DFT results

1. tantalum disulfide (TaS2), isolated sheet: PBE+D3(BJ) cell parameter a 3.312 Å, average distance from each atom to its closest neighbor 2.474 Å, height difference Δz between the highest and lowest atoms 3.139 Å
2. intermetallic FePtNi2 [P2/m]: DFT-PBE cell parameter a 4.456 Å, b lattice parameter 2.658 Å, cell length c 4.496 Å, D_calc 12.16 g cm⁻³, average distance from each atom to its closest neighbor 2.591 Å, β angle of the conventional unit cell 109.3 °
3. indium monotelluride (InTe), isolated sheet, two layers, turned 180°, Te over a hollow: PBE+D3(BJ) cell parameter a 4.306 Å, average distance from each atom to its closest neighbor 2.817 Å, height difference Δz between the highest and lowest atoms 14.17 Å, spacing d between monolayer centers in the bilayer 8.591 Å
4. Sn3Si [P-4m2]: DFT-PBEsol cell parameter a 4.420 Å, cell length c 6.288 Å, D_calc 5.195 g cm⁻³, average distance from each atom to its closest neighbor 2.676 Å, mean separation ⟨d⟩ between silicon and its 4 closest neighbors 2.637 Å
5. platinum diselenide (PtSe2), isolated sheet: PBE+D3(BJ) cell parameter a 3.703 Å, average distance from each atom to its closest neighbor 2.517 Å, height difference Δz between the highest and lowest atoms 2.656 Å
6. CuNbO3 (copper niobium oxide) [R-3c]: DFT (LDA) cell parameter a 5.104 Å, cell length c 14.18 Å, D_calc 6.368 g cm⁻³, average distance from each atom to its closest neighbor 1.938 Å, mean separation ⟨d⟩ between niobium and its 6 closest neighbors 1.990 Å
7. In2GaSe4 (indium gallium selenide), isolated sheet: PBE+D3(BJ) cell parameter a 4.077 Å, average distance from each atom to its closest neighbor 2.580 Å, height difference Δz between the highest and lowest atoms 10.33 Å
8. CdHg2Zn3Se6 (cadmium mercury zinc selenide) [Cm]: DFT-r2SCAN cell parameter a 7.218 Å, b lattice parameter 12.50 Å, cell length c 7.303 Å, D_calc 6.320 g cm⁻³, average distance from each atom to its closest neighbor 2.507 Å, β angle of the conventional unit cell 109.3 °
9. intermetallic CoFe [P-6m2]: DFT-PBEsol cell parameter a 2.433 Å, cell length c 3.887 Å, D_calc 9.567 g cm⁻³, average distance from each atom to its closest neighbor 2.398 Å, mean separation ⟨d⟩ between iron and its 12 closest neighbors 2.415 Å; vs experiment: CoFe (phase not stated): density = 8031 kg/m³, or 8.031 g/cm³
10. WSSe, isolated sheet, two layers, parallel, S over W: PBE+D3(BJ) cell parameter a 3.218 Å, average distance from each atom to its closest neighbor 2.454 Å, height difference Δz between the highest and lowest atoms 9.473 Å, spacing d between monolayer centers in the bilayer 6.212 Å
11. NbS2, sheet, two layers, parallel, S over Nb: PBE+D3(BJ) cell parameter a 3.305 Å, average distance from each atom to its closest neighbor 2.468 Å, height difference Δz between the highest and lowest atoms 9.066 Å, spacing d between monolayer centers in the bilayer 5.930 Å
12. InGaSSe, isolated sheet, two layers, turned 180°, S over Se: PBE+D3(BJ) cell parameter a 3.814 Å, average distance from each atom to its closest neighbor 2.507 Å, height difference Δz between the highest and lowest atoms 13.73 Å, spacing d between monolayer centers in the bilayer 8.703 Å